Calculated properties

Task: estimate the PBEsol on HSE06 geometries result for the complex formed by a nitrogen vacancy defect and substitutional silicon on the aluminum site in AlN (aluminium nitride) (net charge -1, electron spin 1/2, roughly Cs local symmetry).
Answer: total net spin on aluminum atoms 0.62 electrons, total net spin on nitrogen atoms 0.30 electrons and total net spin on silicon atoms 0.08 electrons

Q: What does DD-PBE0 on HSE06 geometries give for the complex formed by an aluminum vacancy defect and substitutional nitrogen on the oxygen site in theta-aluminum(III) oxide (charge state -3, S = 1/2, at the Al site coordinated by 4 O (average distance 1.77 Å) and the O site coordinated by 3 Al (average distance 1.83 Å), approximately Cs symmetry)?
A: The total net spin on aluminum atoms is 0.00 electrons, the total net spin on nitrogen atoms is 0.91 electrons and the total net spin on oxygen atoms is 0.10 electrons.